rhombohedral InGaZnO4(11-20) covered by cubic CoGa(110) by r²SCAN+rVV10 with HSE06 band edges (remark: this method failed a lab check: a barrier's change between two metals on one substrate) => n-SBH 0.363 eV, p-SBH 2.62 eV
monolayer α-In2Se3 (tetrahedral In down) on a PdTe2 electrode by r²SCAN+rVV10 with HSE06 band edges (remark: this method failed a lab check: a barrier's change between two contacts, against spectra) => n-SBH 0.674 eV, p-SBH 0.864 eV
cubic SiGe(110) covered by cubic Ca(110) by r²SCAN+rVV10 with HSE06 band edges (remark: this method failed a lab check: a barrier's change between two metals on one substrate) => n-SBH 0.522 eV, p-SBH 0.486 eV
6H SiC(10-10) covered by hexagonal Hf(10-10) by r²SCAN+rVV10 with HSE06 band edges (remark: this method failed a lab check: a barrier's change between two metals on one substrate) => n-SBH 1.07 eV, p-SBH 1.84 eV
monoclinic Zn2V2O7(110) covered by 3C-Ag(111) by r²SCAN+rVV10 with HSE06 band edges (remark: this method failed a lab check: a barrier's change between two metals on one substrate) => n-SBH 0.393 eV, p-SBH 3.06 eV
orthorhombic Cu3AsS4(110) covered by P-Ti3AlC(111) by r²SCAN+rVV10 with HSE06 band edges (remark: this method failed a lab check: a barrier's change between two metals on one substrate) => n-SBH 0.301 eV, p-SBH 0.669 eV
hexagonal AlN(10-10) covered by hexagonal Re(10-11), coincidence cell 2 by r²SCAN+rVV10 with HSE06 band edges (remark: this method failed a lab check: a barrier's change between two metals on one substrate) => n-SBH 2.69 eV, p-SBH 2.96 eV
tetragonal MnF2(100) covered by inverse perovskite Ti3AlN(110) by r²SCAN+rVV10 with HSE06 band edges (remark: this method failed a lab check: a barrier's change between two metals on one substrate) => n-SBH 2.12 eV, p-SBH 2.70 eV
tetragonal Ca4Sb2O(001) covered by C49 ZrSi2(010) by r²SCAN+rVV10 with HSE06 band edges (remark: this method failed a lab check: a barrier's change between two metals on one substrate) => n-SBH 0.195 eV, p-SBH 1.17 eV
Fm-3m NiSi2(110) on C2/c V2Se9(110) by r²SCAN+rVV10 with HSE06 band edges (remark: this method failed a lab check: a barrier's change between two metals on one substrate) => n-SBH 0.879 eV, p-SBH 0.655 eV
tetragonal BaSrTi2O6(110) [perovskite (100)] covered by orthorhombic ScGe(010) by r²SCAN+rVV10 with HSE06 band edges (remark: this method failed a lab check: a barrier's change between two metals on one substrate) => n-SBH 0.121 eV, p-SBH 3.18 eV
Cr3Si on a GaSb(100) substrate by r²SCAN with HSE06 band edges (remark: this method failed a lab check: a barrier's change between two contacts on one III–V crystal; this method failed a lab check: a barrier's change between two nitrides or other such compounds on Si or Ge) => n-SBH 0.132 eV, p-SBH 0.405 eV
tetragonal Sr3Ti2O7(001) covered by tetragonal TaO2(110) by r²SCAN+rVV10 with HSE06 band edges (remark: this method failed a lab check: a barrier's change between two metals on one substrate) => n-SBH 1.09 eV, p-SBH 2.37 eV
tetragonal HgCdTe2(001) [zincblende (100)] covered by monoclinic CuAl(001) by r²SCAN+rVV10 with HSE06 band edges (remark: this method failed a lab check: a barrier's change between two metals on one substrate) => n-SBH -0.166 eV, p-SBH 0.598 eV
trigonal MgI2(0001) covered by rhombohedral Sb(0001) by r²SCAN+rVV10 with HSE06 band edges (remark: this method failed a lab check: a barrier's change between two metals on one substrate) => n-SBH 1.23 eV, p-SBH 2.91 eV
Rh(001) on WO3(001) by r²SCAN+rVV10 with HSE06 band edges => n-SBH 0.294 eV
rhombohedral InBO3(10-11) covered by orthorhombic Cu3Sn(100) by r²SCAN+rVV10 with HSE06 band edges (remark: this method failed a lab check: a barrier's change between two metals on one substrate) => n-SBH 1.40 eV, p-SBH 3.36 eV
Ni(111) on KCl(001) (rock salt structure) by r²SCAN+rVV10 with HSE06 band edges => n-SBH 2.69 eV
Cr on a GaSb(110) substrate by r²SCAN with HSE06 band edges (remark: this method failed a lab check: a barrier's change between two contacts on one III–V crystal; this method failed a lab check: a barrier's change between two nitrides or other such compounds on Si or Ge) => n-SBH 0.267 eV, p-SBH 0.271 eV
YSi on an AlP(110) substrate by r²SCAN with HSE06 band edges (remark: this method failed a lab check: a barrier's change between two contacts on one III–V crystal; this method failed a lab check: a barrier's change between two nitrides or other such compounds on Si or Ge) => n-SBH 0.632 eV, p-SBH 1.63 eV
Pm-3m NiAl(110) on P42/mnm TiO2(100), fit 2 by r²SCAN+rVV10 with HSE06 band edges (remark: this method failed a lab check: a barrier's change between two metals on one substrate) => n-SBH 0.462 eV, p-SBH 2.91 eV
monoclinic MgGeO3(110) covered by hexagonal MoC(10-10) by r²SCAN+rVV10 with HSE06 band edges (remark: this method failed a lab check: a barrier's change between two metals on one substrate) => n-SBH 0.368 eV, p-SBH 4.22 eV
orthorhombic SrSnO3(001) covered by cubic LuPd(110) by r²SCAN+rVV10 with HSE06 band edges (remark: this method failed a lab check: a barrier's change between two metals on one substrate) => n-SBH -0.208 eV, p-SBH 3.78 eV
wurtzite-stannite Cu2MgSiS4(010) covered by Cu3Au-type HfIr3(100) by r²SCAN+rVV10 with HSE06 band edges (remark: this method failed a lab check: a barrier's change between two metals on one substrate) => n-SBH 1.80 eV, p-SBH 1.31 eV
monolayer TiS3 on an Ir(111) electrode by r²SCAN+rVV10 with HSE06 band edges (remark: the sheet didn't stay whole; this method failed a lab check: a barrier's change between two contacts, against spectra) => n-SBH 0.168 eV, p-SBH 0.947 eV
cubic InP(110) covered by monoclinic Cu6Sn5(100) by r²SCAN+rVV10 with HSE06 band edges (remark: this method failed a lab check: a barrier's change between two metals on one substrate) => n-SBH 0.384 eV, p-SBH 0.998 eV
YSb on InAlAs2(110) by r²SCAN with HSE06 band edges (remark: this method failed a lab check: a barrier's change between two contacts on one III–V crystal; this method failed a lab check: a barrier's change between two nitrides or other such compounds on Si or Ge) => n-SBH -0.0411 eV, p-SBH 1.40 eV
LaSi on a GaSb(100) substrate by r²SCAN with HSE06 band edges (remark: this method failed a lab check: a barrier's change between two contacts on one III–V crystal; this method failed a lab check: a barrier's change between two nitrides or other such compounds on Si or Ge) => n-SBH 0.0223 eV, p-SBH 0.515 eV
cubic spinel ZnAl2S4(110) covered by tetragonal Pt2Si(112) by r²SCAN+rVV10 with HSE06 band edges (remark: this method failed a lab check: a barrier's change between two metals on one substrate) => n-SBH 1.27 eV, p-SBH 2.14 eV
cubic SrZrO3(100) covered by body-centered cubic V(100) by r²SCAN+rVV10 with HSE06 band edges (remark: this method failed a lab check: a barrier's change between two metals on one substrate) => n-SBH 1.38 eV, p-SBH 3.46 eV
orthorhombic PtO2(100) covered by hexagonal Pt2Ge(10-10) by r²SCAN+rVV10 with HSE06 band edges (remark: this method failed a lab check: a barrier's change between two metals on one substrate) => n-SBH 0.947 eV, p-SBH 1.17 eV
cubic MgSe2(110) covered by Cu3Au-type NbIr3(110), coincidence cell 2 by r²SCAN+rVV10 with HSE06 band edges (remark: this method failed a lab check: a barrier's change between two metals on one substrate) => n-SBH 1.41 eV, p-SBH 1.26 eV